Simulation summary

Calculations on tetragonal CaY2AlO (calcium yttrium aluminum oxide) [P4/mmm, no. 123] with SevenNet-0 (machine-learned potential) yield a lowest optical phonon at the zone centre (negative if imaginary) of -107.5 cm⁻¹.